Simulation summary

formula; case; method; remark; result
H2O adsorbed on AlN(10-10) carrying a single OH on every top-layer Al and a single H on every top-layer N; coverage 1.08 per nm², intact; ωB97M-V//r²SCAN+rVV10; "not checked against measurements; the surface is metastable, as it has a lower form"; adsorption energy (negative if bound) -0.55 eV
RhF4 on Al/Rh-terminated RhAl(110); -; rev-vdW-DF2; this method missed its lab check; "adsorption energy (negative if bound) -6.54 eV; formation energy (against Rh(s), HF(g) and H2(g)) -1.51 eV"
atomic Cl adsorbed on Mo(110), with half a layer of O in threefold hollows (2×1); coverage 0.89 per nm²; RPA@PBEsol//r²SCAN+rVV10; not checked against measurements; adsorption energy (negative if bound) -3.39 eV
atomic I adsorbed on Si-terminated Mo3Si(110) precovered with 8.9 Si per nm²; 1.35 nm² cell; r²SCAN+rVV10//rev-vdW-DF2; the same calculation in rev-vdW-DF2 missed its lab check on clean surfaces; "adsorption energy (negative if bound) -2.60 eV; change in adsorption energy from the clean surface (positive if weaker) -0.05 eV"
adsorbed SiBr2 on Si-terminated tetragonal MoSi2(112); -; r²SCAN+rVV10//rev-vdW-DF2; the same calculation in rev-vdW-DF2 missed its lab check; "adsorption energy (negative if bound) -2.57 eV; formation energy (against HBr(g), SiH4(g) and H2(g)) -2.52 eV"
NH adsorbed on bare monoclinic ZrO2(-111); coverage 0.75 per nm², intact; rev-vdW-DF2//r²SCAN+rVV10; not checked against measurements; adsorption energy (negative if bound) -2.58 eV
hexafluoroacetylacetone (enol) adsorbed on amorphous Si3N4 with 4.3 NH2 and 4.3 NH per nm²; coverage 0.86 per nm², intact; RPBE-D3//r²SCAN+rVV10; "not checked against measurements; one small patch, and a learned potential made the glass; the surface is metastable, as it has a lower form; at best metastable, as a reacted form is lower in r2SCAN+rVV10"; adsorption energy (negative if bound) -0.59 eV
thiophene adsorbed on Si0.5Ge0.5(100)-(2×1), with one H on each dimer atom; coverage 0.82 per nm², intact; RPBE-D3//r²SCAN+rVV10; "not checked against measurements; one random arrangement of the alloy"; adsorption energy (negative if bound) -0.33 eV
N2O adsorbed on Ge(100)-(2×1), with one H on each dimer atom; coverage 0.78 per nm², intact; RPBE-D3//r²SCAN+rVV10; not checked against measurements; adsorption energy (negative if bound) -0.16 eV
CH3CH(CH3)OH(ads) on the mixed Si–Ti termination of C54-TiSi2(131) (unit cell edges a < b < c); -; r²SCAN+rVV10//rev-vdW-DF2; the same calculation in rev-vdW-DF2 missed its lab check; "adsorption energy (negative if bound) -1.60 eV; formation energy (against CH4(g), H2O(g) and H2(g)) 0.78 eV"
atomic Cl adsorbed on Al/Ni-terminated NiAl(110) precovered with 7.5 AlCl per nm²; 0.94 nm² cell; rev-vdW-DF2; "this method missed its lab check on clean surfaces; the layer rearranges into a higher form than its reference, and a lower one may exist; an adsorbed state may be short-lived"; "adsorption energy (negative if bound) -2.10 eV; change in adsorption energy from the clean surface (positive if weaker) 1.23 eV"
C2H2 on the Si-terminated (110) surface of Mo5Si3; -; optB88-vdW//rev-vdW-DF2; the same calculation in rev-vdW-DF2 missed its lab check; "adsorption energy (negative if bound) -2.65 eV; formation energy (against CH4(g) and H2(g)) 1.78 eV"
Rh(111) with adsorbed CH3CHO; -; RPBE//rev-vdW-DF2; "the same calculation in rev-vdW-DF2 missed its lab check; some starts fell apart, so it may be short-lived"; "adsorption energy (negative if bound) 0.02 eV; formation energy (against CH4(g), H2O(g) and H2(g)) 2.72 eV"
SiH3 on amorphous Al2O3 with 7.2 OH/nm²; coverage 0.90 per nm², intact; r²SCAN+rVV10; "not checked against measurements; one small patch, and a learned potential made the glass; the surface is metastable, as it has a lower form"; adsorption energy (negative if bound) -0.46 eV
SiMeCl3 adsorbed on Ru(0001), with a quarter layer of O in hcp hollows (2×2); coverage 0.99 per nm², intact; r²SCAN+rVV10; "not checked against measurements; at best metastable, as a reacted form is lower in r2SCAN+rVV10"; adsorption energy (negative if bound) -0.87 eV
atomic F adsorbed on α-cristobalite SiO2(101) with 4.9 OCH3 per nm²; coverage 0.61 per nm²; r²SCAN+rVV10; "not checked against measurements; distant slab atoms move, so it may depend on the cell's size; at best metastable, as a reacted form is lower in r2SCAN+rVV10"; "adsorption energy (negative if bound) -1.44 eV; adsorption energy (against half a free F2 molecule) -0.58 eV"
SiCl3CH3 adsorbed on Si-terminated HfSi(210) (axes b < c < a); -; optB88-vdW//rev-vdW-DF2; the same calculation in rev-vdW-DF2 missed its lab check; "adsorption energy (negative if bound) -0.80 eV; formation energy (against CH4(g), SiH4(g), HCl(g) and H2(g)) -3.26 eV"
SnCl4 adsorbed on hydroxylated monoclinic HfO2(-111), with 2.3 terminal OH and 2.3 bridging OH per nm²; coverage 0.76 per nm², intact; ωB97M-V//r²SCAN+rVV10; "not checked against measurements; a bond of the surface opens"; adsorption energy (negative if bound) -2.18 eV
H adatom on clean TiC(100); coverage 0.82 per nm²; rev-vdW-DF2; the same calculation in r2SCAN+rVV10 missed its lab check; "adsorption energy (negative if bound) -2.83 eV; adsorption energy (against half a free H2 molecule) -0.40 eV"
SiF4 adsorbed on hydroxylated anatase TiO2(001), with 4.7 terminal OH per nm²; coverage 0.78 per nm², intact; rev-vdW-DF2//r²SCAN+rVV10; "not checked against measurements; distant slab atoms move, so it may depend on the cell's size; the real surface's reconstruction is left out"; adsorption energy (negative if bound) -0.74 eV
Si2Cl6 on CoSi2(111) with Si termination and an Co precoverage of 2.7 per nm²; 1.12 nm² cell; RPBE//rev-vdW-DF2; the same calculation in rev-vdW-DF2 missed its lab check on clean surfaces; adsorption energy (negative if bound) 0.39 eV
AsH3 on amorphous InGaZnO4 with 6.9 OH/nm²; coverage 0.86 per nm², intact; RPBE-D3//r²SCAN+rVV10; "not checked against measurements; one small patch, and a learned potential made the glass; the surface is metastable, as it has a lower form"; adsorption energy (negative if bound) -0.40 eV
SiMe3(NHSiMe3) adsorbed on Si(111), with one CH3 on each top Si atom; coverage 0.87 per nm², intact; RPBE-D3//r²SCAN+rVV10; not checked against measurements; adsorption energy (negative if bound) -0.43 eV
SiH3CH3 on CsCl-type RuSi(110) terminated by both Ru and Si; -; rev-vdW-DF2; this method missed its lab check; "adsorption energy (negative if bound) -1.65 eV; formation energy (against CH4(g), SiH4(g) and H2(g)) -1.41 eV"